Simulation summary

Within r2SCAN with a full core hole, a hydroxyl's O at interstitial H (charge +1) in low-density amorphous structure of InGaZnO4 at 4.75 grams per cubic centimetre (remark: such values missed their lab check; a learned potential made the glass; some sites include a lasting rearrangement of the glass) is found to have an O K-edge absorption onset averaged over the 6 sites bonded to 1 In and 2 Zn (0.25 Mb threshold, 1 eV broadening, calibrated to the measured ZnO peak) of 533.39 eV, a center of gravity of the O K-edge absorption from 528 to 548 eV (mean of 16 sites, 1 eV broadening, energy scale calibrated to the measured ZnO peak) of 539.15 eV, a normalized first moment of the O K-edge XAS over 528–548 eV (1 eV broadening, energy axis aligned to the experimental ZnO peak, lowest of 16 sites) of 538.65 eV, an O K-edge absorption centroid (528–548 eV, 1 eV broadening, calibrated to the measured ZnO peak, maximum over 16 sites) of 539.60 eV, a 1σ spread of the O K-edge absorption centroid over 16 sites of 0.31 eV and an O K-edge XAS centroid (528–548 eV, 1 eV broadening, calibrated to the measured ZnO peak, averaged over the 3 O sites bonded to 2 In) of 539.04 eV.